DFT results

hexagonal Gd5Bi3 in P6_3/mcm, hexagonal by r²SCAN+rVV10 → G 30 GPa, Young modulus 77 GPa
hexagonal La4S3I in P6_3/mmc, hexagonal by r2SCAN → G 32 GPa, Young modulus 82 GPa
orthorhombic Ag2SnTe3 in Imm2, orthorhombic by r²SCAN+rVV10 → G 11 GPa, Young modulus 32 GPa
Nd2W3O12 in C2/c by r2SCAN → G 35 GPa, Young modulus 91 GPa
monoclinic bismuth titanium niobate in P2_1, monoclinic by r2SCAN → G 54 GPa, Young modulus 130 GPa
Ruddlesden-Popper Ca3Ti2O7 by r2SCAN → G 79 GPa, Young modulus 202 GPa
monoclinic Y2IrGe2 in C2/m, monoclinic by r2SCAN → G 58 GPa, Young modulus 148 GPa
monoclinic Ta6Nb3Te2S3 in P2_1/m, monoclinic by r2SCAN → G 59 GPa, Young modulus 149 GPa